NaMgN (Pbcm) / Pollmann-Büttner model on r2SCAN, with the ions' screening, across the indirect gap / indirect-exciton binding energy Eb with phonon screening included: 0.0088 eV